r²SCAN predicts that Ac₂N₇P₃ [C2/c] has an electron density-of-states effective mass of 1.5 m0, a CB effective density of states at 300 K of 4.7e+19 per cm³, an energy distance from the lowest conduction band to the next of 0.00 eV, a mh* of 2.3 m0, a density of states effective mass of holes of 5.3 m0 and an effective valence band density of states (300 K) of 3.1e+20 per cm³.
r²SCAN gives LaAg2Al2 [P4/nmm] an unscreened Drude plasma frequency ħω_p of 4.73 eV, a minimum principal-axis bare plasma energy ħω_p,min of 4.00 eV, an energy of the lowest plasmon mode of 11.82 eV, a plasmonic figure of merit −ε′/ε″ at 633 nm of 0.17, a solar-weighted absorptance of an optically thick sample of 38 % and a visible light transmission (VLT) through a 10 nm film of 31 %.
r²SCAN predicts that the Zr-Co-Pt compound Zr₂CoPt [Pmc2₁] has a Zr–Co nearest-neighbor distance of 2.55 angstrom and a Zr–Pt nearest-neighbor distance of 2.76 angstrom.
r²SCAN+rVV10 gives Sc₃Se₄ (scandium selenide) [R3̄m] a reflectivity at 450 nm of 32 %, a reflectivity at 550 nm of 27 %, a reflectivity at 633 nm of 25 % and a reflectivity at 650 nm of 24 %.
r²SCAN shifted to the HSE06 gap predicts that KLi₆BiO₆ (potassium lithium bismuth oxide) [R3̄m] has an ordinary refractive index at 589 nm of 1.89 and a n (E ∥ c, λ = 589 nm) of 1.86.
HSE gives LaPd7O12 [Im-3] a calculated single-spin-channel band gap of 0.84 eV.
r²SCAN predicts that Zr2IrAu [Amm2] has an imaginary dielectric function ε2 (interband only) at 0.5 eV of 87, an imaginary dielectric function ε2 (interband only) at 0.75 eV of 56, an imaginary dielectric function ε2 (interband only) at 1 eV of 45, an imaginary dielectric function ε2 (interband only) at 1.25 eV of 30, an imaginary dielectric function ε2 (interband only) at 1.5 eV of 24 and an imaginary dielectric function ε2 (interband only) at 2 eV of 17.
r²SCAN predicts that the Ca-Pd-Cu compound Ca₂Pd₂Cu [Immm] has a 400–700 nm absorption cross section per volume of a sphere in water in the small-particle limit of 23 μm²/μm³ and a 700–1350 nm absorption cross section per volume of a sphere in water in the small-particle limit of 9.0 μm²/μm³.